Calculated properties

Task: estimate the r²SCAN result for Al on Si's site next to Mg on Si's site in 4H-SiC [P63mc] (in its lowest form at each charge) (remark: the pair may not be bound; not checked against measurements).
Answer: trace of the relaxation volume tensor for q = -2, E$_F$ at the VBM 11.4 Å³, relaxation volume at charge -2, Fermi level at the bottom of the conduction band 10.7 Å³, dE_f/dε_∥ ((001) biaxial strain, tension positive, charge state -2, E$_F$ = E$_{VBM}$) -246 meV/%, dE_f/dε for uniaxial stress ∥ [100] (ε > 0 in tension, q = -2, E$_F$ = E$_{VBM}$, min. over orientations) -124 meV/% and upper limit over orientations of the formation energy vs. tensile strain slope, uniaxial stress along [100], charge -2, Fermi energy at the valence band edge -85 meV/%

Task: estimate the PBEsol + Landauer transport result for the fcc Rh Σ9 (221)[1$\bar{1}$0] symmetrical tilt grain boundary containing Ag (substitutional at Rh site, 1.15 solute atoms/nm²) (remark: the same calculation in r2SCAN missed its lab check on pure metals' clean boundaries; may not be converged).
Answer: segregation-induced change in GB specific resistance 0.023 fΩ m², area-normalized resistance 0.431 fΩ m², average reflection probability R 49.1 % and area-normalized Landauer conductance 1.141 ×10¹⁵ S/m²

Q: What does r²SCAN+rVV10 give for the band of the Si-N stretch of NH2 bonded to Hf and Si (4 modes per cell) at the reacting site before the step N-HfCl(NH2)2* + NH3 → N-Hf(NH2)3* + HCl (earlier: HfCl4 binds at N-H and loses Cl as HCl, then NH3 replaces the grafted group's Cl with NH2, releasing HCl (twice)) on β-Si$_3$N$_4$(0001) covered with NH$_2$ (6.0 nm⁻²) and NH (6.0 nm⁻²) (1.5 nm² supercell) (remark: such values missed their lab check in r2SCAN+rVV10; less sure, as it couples to atoms that were held)?
A: The lowest harmonic normal-mode frequency within the band is 770 1/cm, the position of the band's highest-lying mode in the harmonic approximation is 839 1/cm, the harmonic IR band position for out-of-plane polarization is 816 1/cm and the harmonic vibrational frequency (E ∥ surface) is 806 1/cm.

Task: estimate the RPBE on rescaled r²SCAN geometries result for interstitial iodine ($\mathrm{I_{i}}$) in tantalum(III) nitride [P$\bar{6}$2m] (I on the N site with the host atom pushed off it, p(HI) = p(H$_2$) = 1 bar, assuming no compound formation) (remark: not checked against measurements; the small cell strains the interstitial, raising its energy).
Answer: log₁₀ solubility of I (I/host atomic ratio) at 100 °C -173.4, log₁₀ solubility of I (I/host atomic ratio) at 400 °C -98.7 and log₁₀ solubility of I (I/host atomic ratio) at 800 °C -64.0

Q: What does transition-state theory on r²SCAN+rVV10 with PBEsol's prefactor give for a single zirconium adatom at the B-type step edge, with its triangular microfacet, on platinum (111) (remark: this method missed its lab check on barriers; the adatom is metastable, as it's lower once it enters or rearranges the surface; the slab's magnetism may be an artefact)?
A: The on-terrace surface-diffusion hopping rate per path at 25 °C is 3.8e+09 s⁻¹, the on-terrace surface-diffusion hopping rate per path at 100 °C is 1.4e+10 s⁻¹ and the on-terrace surface-diffusion hopping rate per path at 250 °C is 6.5e+10 s⁻¹.

Q: What does HSE06 ΔSCF on r²SCAN+rVV10 geometries give for an I atom (bonded to Si of the surface; accepting an H bond from O) of reacted HI (split into I (on Si) and H (on Si)) on Si(100)-(2×1), with one OH and one H on each dimer, and every OH on the same side of the row (coverage 0.85 per nm²) (remark: its lab check passed, but had no case like this; the surface is metastable, as it has a lower form; other products may be lower)?
A: The I 3d5/2 binding energy (referenced to the vacuum level of the adsorbate-free surface, calibrated to one measured line) is 624.27 eV.

Q: What does r²SCAN give for chromium substituting for germanium ($\mathrm{Cr_{Ge}}$) in zinc-blende GeSi (ordered structure, charge state -1, 3 unpaired electrons) (remark: rough, as its electronic state depends on the k-points)?
A: The off-center displacement of Cr is 0.12 angstrom.

Task: estimate the r²SCAN result for an excess hydrogen atom in a-Ta$_{50}$Si$_{20}$N$_{30}$ (in one cell, at the most stable site, with nearby atoms Ta 1.85, Ta 1.85, N 2.41 Å away) (remark: a learned potential made the glass).
Answer: Bader charge Q$_B$ of hydrogen -0.48 e, estimated hydrogen partial volume v_H 2.5 Å³ and maximum host-atom displacement (Si atom) 0.16 angstrom

Task: estimate the r²SCAN+rVV10 result for H2O2 adsorbed on bare GaAs(110) (coverage 0.74 per nm², intact) (remark: at best metastable, as a reacted form is lower in r2SCAN+rVV10).
Answer: net charge of the adsorbed species by Bader partitioning -0.07 e and adsorbate-induced shift of the vacuum level 0.10 eV

Task: estimate the GGA-PBEsol result for P21/c HfO$_2$ with 18.8% of the cations replaced by Ho, charge-balanced by O vacancies at 4.69% site concentration (zero stress, one Hf$_{26}$Ho$_6$O$_{61}$ special quasirandom structure (SQS)) (remark: not checked against measurements; the polar phase is strongly distorted).
Answer: energy relative to the polar orthorhombic Pca2_1 phase -16.9 meV per formula unit

Q: What does HSE06 (partly with r²SCAN force constants) + T-matrix and Boltzmann transport give for interstitial Fe in zinc-blende ZnSe [F-43m] (charge +1, 3 unpaired electrons, no free-carrier scattering) (remark: the same calculation in r2SCAN missed its lab check on dopants that give free carriers; the defect's scattering is probably a little low; leaves out scattering by the defect's spin or reorientation)?
A: The critical defect concentration for a 10% drop in κ$_L$ at 300 K is 3.5e+19 cm⁻³ and the critical defect concentration for a 50% drop in κ$_L$ at 300 K is 5.6e+20 cm⁻³.

Task: estimate the HSE06-D3(BJ)//r²SCAN+rVV10 result for the reaction Zr(HCOO)3* + F* + HCOOH(g) → Zr(HCOO)4* + HF(g) at the added Zr atom (originally bonded to 6 F) on β-ZrF4(100) with one added ZrF4 unit (1.54 nm² cell) (remark: not checked against measurements).
Answer: ligand uptake energy (negative = exothermic) 0.15 eV

Task: estimate the harmonic transition-state theory on optB88-vdW//rev-vdW-DF2 result for the reaction MoO(acac)* → Mo(acac)* + O* on Mo(110) (acac: acetylacetonate) (remark: the same calculation in rev-vdW-DF2 missed its lab check on barriers).
Answer: 200 °C forward rate constant, log10(k/s⁻¹) 3.5, 300 °C forward rate constant, log10(k/s⁻¹) 5.2, 400 °C forward rate constant, log10(k/s⁻¹) 6.4 and log10 of the reverse reaction rate per site in s⁻¹ at unit coverages and 300 °C 7.0

Q: What does r²SCAN+rVV10 on rescaled r²SCAN geometries give for the bound B–vacancy pair, with the vacancy on the Si site, in niobium disilicide [P6$_2$22] (B coordinated by 7 Si and 5 Nb) (remark: not checked against measurements)?
A: The E$_b$ of interstitial B to the vacancy (no ZPE, E$_b$ > 0 for attraction) is 1.81 eV and the zero-point-corrected vacancy binding energy E$_{bind}$ of interstitial B (ZPE from r2SCAN, positive when binding is favorable) is 1.88 eV.

Q: What does DLPNO-CCSD(T)/CBS//B3LYP-D4 plus ωB97M-V/SMD solvation give for the scission of the Si-N bond of Si(NH$_2$)$_3$-NH$_2$ (a Si3N4 model cluster) by HF$_2$⁻ in aqueous solution (no explicit water beyond the model, etchant concentration 1 mol·L⁻¹, associative mechanism) (remark: this method missed its lab check; with so few waters the separated reactants lie too high, so the etchant seems too reactive)?
A: The Gibbs free energy of the reactant complex relative to the separated reactants at 25 °C is 19.6 kJ/mol, the Gibbs free energy of the first transition state (Si-F bond formation) relative to the separated reactants at 25 °C is 72.9 kJ/mol, the Gibbs free energy of the first intermediate (adduct) relative to the separated reactants at 25 °C is 0.3 kJ/mol, the ΔG of the second intermediate vs. separated reactants (adduct, 25 °C) is 0.6 kJ/mol, the G(TS2) − G(separated reactants) for the Si–N bond-breaking step at 25 °C is 25.8 kJ/mol and the G(product complex) − G(separated reactants) at 25 °C is -47.8 kJ/mol.

Task: estimate the DD-PBE0 on r²SCAN geometries result for an added Co atom in a-GeO$_2$ (most stable site in each amorphous cell, cell-averaged) (remark: not checked against measurements; a learned potential made the glass; an electronic state is unsure; this method may prefer other sites).
Answer: (2+/3+) triple donor level above the valence band 0.76 eV

Task: estimate the HSE result for the H-decorated V_N near the interface between Si$_3$N$_4$ and the polar GaN surfaces (interface 1, GaN (0001) (Ga face)/amorphous Si$_3$N$_4$, d = 3.4 Å into the Si$_3$N$_4$) (remark: one site in one model; the passivant doesn't stay bonded at the defect; its depth differs with its charge).
Answer: net spin magnetic moment in charge state +1 1 μ_B, d$_{min}$ of the H atom (bond to N, q = +1) 1.024 angstrom, IAO charge of the H atom, charge state +1 0.31 e and largest atomic Hirshfeld spin population, on Si, charge state +1 0.41 μ_B

Task: estimate the transition-state theory on rev-vdW-DF2//r²SCAN+rVV10 result for the reaction O-La(iPrCp)2* + H2O → O-La(iPrCp)(OH)* + iPrCpH (co-reactant's ligand exchange; following O-H* + La(iPrCp)3 → O-La(iPrCp)2* + iPrCpH; the grafted La is bonded to one O and two OH of the surface) on hydroxylated hexagonal La$_2$O$_3$(0001) at a coverage of 10.0 OH per nm² (surface cell area 1.20 nm²) (remark: r2SCAN+rVV10 missed its lab check on barriers; the barrier may be largely the molecule's release from another site; the products lie above the transition state).
Answer: common logarithm of the barrier-crossing frequency per free site, in s⁻¹, from the gas at 1 Torr and 100 °C 3.6, common logarithm of the barrier-crossing frequency per free site, in s⁻¹, from the gas at 1 Torr and 200 °C 3.3, common logarithm of the barrier-crossing frequency per free site, in s⁻¹, from the gas at 1 Torr and 300 °C 3.2, common logarithm of the barrier-crossing frequency per free site, in s⁻¹, from the gas at 1 Torr and 400 °C 3.1, log10 of the rate constant in s⁻¹ from the adsorbed state at 100 °C 5.5 and log10 of the rate constant in s⁻¹ from the adsorbed state at 200 °C 7.1

Q: What does r²SCAN+rVV10 give for a 4-atom In cluster on TiN(111) terminated by a complete NH layer at the positions of the next N layer (lowest-energy 3D or upright configuration) (remark: an idealized termination)?
A: The shortest In-In internuclear distance in the cluster is 3.12 angstrom, the minimum distance to surface N atoms is 2.22 angstrom, the net Bader charge of the cluster is 2.36 e, the μ$_{spin}$(cluster), Hirshfeld is 0.0 μ_B and the metal–support adhesion energy of the whole cluster, with the free cluster held in its adsorbed shape (positive if bound) is 2.41 eV.

Task: estimate the HSE result for a defect pair of titanium substituting for hafnium and indium substituting for hafnium ($\mathrm{Ti_{Hf}}$–$\mathrm{In_{Hf}}$) in monoclinic hafnium dioxide (q = 0, S = 1/2, approximately C1 symmetry) (remark: a lower, rearranged state exists).
Answer: total spin population on the Hf atoms -0.01 electrons, total spin population on the In atoms 0.00 electrons, total spin population on the O atoms 1.05 electrons and total spin population on the Ti atoms -0.03 electrons

Q: What does r²SCAN+rVV10 give for the reaction O(surface) + 2 HF(g) → 2 F(surface) + H2O(g) on SnO$_2$(110) (rutile, initially clean) following 1:2 O-to-F exchange of 4.7 O/nm² (surface unit cell of 1.29 nm²) (remark: not checked against measurements; sensitive to the slab's thickness)?
A: The mean reaction energy between zero coverage and this coverage is -1.85 eV and the mean ΔE$_{rxn}$ from 3.1 nm⁻² up to this coverage is -1.48 eV.

Task: estimate the optB88-vdW//rev-vdW-DF2 result for Co(iPr-dad) adsorbed on Co/Si-terminated CoSi(100) precovered with 15.4 Si per nm² (1.56 nm² cell, iPr-dad: 1,4-diisopropyl-1,4-diazabutadiene) (remark: the same calculation in rev-vdW-DF2 missed its lab check on clean surfaces; the surface itself rearranges; the layer rearranges into a higher form than its reference, and a lower one may exist; the layer is metastable).
Answer: E$_f$ (vs. Co(s), CH$_4$(g), NH$_3$(g), H$_2$(g)) 5.02 eV and E$_{ads}$ − E$_{ads}$(clean surface), positive if weaker -0.64 eV

Q: What does r²SCAN ΔSCF on r²SCAN+rVV10 geometries give for a C atom (bonded to 3 F and C) of intact adsorbed CF3COOH on p(2×2) asymmetric-dimer reconstruction of clean Ge(100) (at a coverage of 0.78/nm²) (remark: less sure, as electrons probably drifted into a level that the hole pulls down)?
A: The C 1s binding energy (referenced to the vacuum level of the adsorbate-free surface, calibrated to one measured line) is 296.20 eV.

Task: estimate the r²SCAN+rVV10 result for an individual Sn atom on an uncovered MgO(100) substrate.
Answer: d$_{min}$(adatom–O) at the lowest-energy adsorption site 2.25 angstrom, h$_{ad}$ at the global-minimum site (zero at the clean surface's outermost atom) 2.35 angstrom, Bader charge at the most stable site -0.11 e and absolute Hirshfeld spin moment of the adatom at its most stable site 1.44 μ_B